Computed values

Compound, Space group, experiment, Theory, Result
EuPd2Si2, I4/mmm, -, LAK, spin contribution to the Eu magnetic moment 6.73 μ_B
rutile-type CrO2, -, formation enthalpy = -139.4 kcal/mol (298 K), PBE0, heat of formation -1.89 eV/atom